HSE06 gives CaPt$_2$AlGe (space group P4/nmm) a density of states within about 0.4 eV of the Fermi level of 0.445 states/eV per atom. r2SCAN+D3(BJ) predicts that Bi substituting for Se (next to 2 Ti and 1 Zr) in ZrTiSe4 (space group P2/m) (12.5% Bi) has a density of states within about 0.4 eV of the Fermi level of 0.387 states/eV per atom. HSE06 predicts that neutral antisite indium on the palladium sublattice (site 1 of 3) in Mg$_4$Pd$_3$In (space group P4/mmm) (32 atoms per supercell) has a density of states within about 0.4 eV of the Fermi level of 0.269 states/eV per atom. LDA gives an antimony-on-indium substitution in Pd$_3$In (space group Pm$\bar{3}$m) (1 out of 8) a density of states within about 0.4 eV of the Fermi level of 0.725 states/eV per atom. r²SCAN gives a neutral silver-site vacancy in WPd$_2$Ag (space group P4/mmm) (32 atoms per supercell) a density of states within about 0.4 eV of the Fermi level of 0.552 states/eV per atom. rMS-RPBEl predicts that neutral antisite tantalum on the molybdenum sublattice in Ta$_2$W$_3$MoN$_6$ (space group P3m1) (48 atoms per supercell) has a density of states within about 0.4 eV of the Fermi level of 0.556 states/eV per atom. PBEsol predicts that neutral antisite sulfur on the palladium sublattice in Pd$_3$Bi$_2$S$_2$ (space group I2$_1$3) (28 atoms per supercell) has a density of states within about 0.4 eV of the Fermi level of 0.322 states/eV per atom. rev-vdW-DF2 gives a neutral selenium-site vacancy (site 2 of 7) in TaW$_3$SSe$_7$ (space group Pm) (24 atoms per supercell) a density of states within about 0.4 eV of the Fermi level of 0.222 states/eV per atom.